{"compound": "MgPbSSe", "space_group": "R3m, rhombohedral", "method": "rev-vdW-DF2", "theoretical electronic band gap [eV]": 1.03}
{"compound": "ReCu2Cl6", "space_group": "R-3", "method": "rVV10", "remark": "not the ground state", "ΔEf [eV per atom]": -0.71}
{"compound": "zincblende GaN", "space_group": "F-43m, cubic", "system": "-1.2% (110) biaxial strain", "method": "GFN1-xTB (tight binding)", "energy relative to the unstrained structure [meV/atom]": 2.368, "mean in-plane stress (negative in compression) [GPa]": -2.486}
{"compound": "NbMoS4", "space_group": "Pm", "method": "GFN1-xTB (tight binding)", "theoretical electronic band gap [eV]": 0.00}